Simulation summary

According to r2SCAN+rVV10, niobium tetrafluoride [No. 139] (300 K) has a κL along a in a single 100 nm grain of 5.2 W m⁻¹ K⁻¹, a phonon thermal conductivity in the b direction inside one 100 nm grain of 5.2 W m⁻¹ K⁻¹ and an intragrain lattice thermal conductivity along c for a grain size of 100 nm of 1.6 W m⁻¹ K⁻¹.